| Formula | Space group | Case | Theory | Remark | Relative change in volume per atom [%] |
|---|---|---|---|---|---|
| cubic ReO3 | Pm-3m | Ta substituting for Re, 25% Ta | r2SCAN | doubtful | 2.596 |
| Li4Zn4As3P | P-43m | Ga substituting for Zn, 25% Ga | PBE | doubtful | 4.110 |
| ZnIn2 | I4/mcm | Zn-site Cd (CdZn), 25% Cd | PBEsol | - | 3.544 |
| cinnabar (HgS) | P3221 | Al substituting for Hg, 16.7% Al | r2SCAN+D3(BJ) | doubtful | -12.11 |